strontium hexagallate (SrGa12O19) [P63mc] / DD-r2SCANH with spin-orbit coupling / DD-r²SCANH direct–fundamental gap difference Eg,dir − Eg: 0.00 eV
wurtz-stannite Cu2MgSiS4 / DD-r2SCANH with spin-orbit coupling / DD-r²SCANH direct–fundamental gap difference Eg,dir − Eg: 0.00 eV
TmGaO3 [P63cm] / DD-r2SCANH (remark: 4f levels left out) / DD-r²SCANH direct–fundamental gap difference Eg,dir − Eg: 0.07 eV
BaCaMgAs2 [Cmc21] / DD-r2SCANH with spin-orbit coupling / DD-r²SCANH direct–fundamental gap difference Eg,dir − Eg: 0.26 eV